Task: estimate the r²SCAN+rVV10 result for the (0001) surface of Cd3PI2 (space group P-3m1).
Answer: surface energy 0.10 J/m2

Task: estimate the r²SCAN+rVV10 result for the (01-12) surface of Cs3H2I (space group P-3m1).
Answer: surface energy 0.14 J/m2

Task: estimate the r²SCAN+rVV10 result for a (103)-oriented surface of ordered SnSb0.5As1.5 (space group I4/mmm, no. 139).
Answer: surface energy 0.51 J/m2

Task: estimate the r²SCAN+rVV10 result for the (010) surface of CsRbZn2MnTe4 (space group Ima2).
Answer: surface energy 0.31 J/m2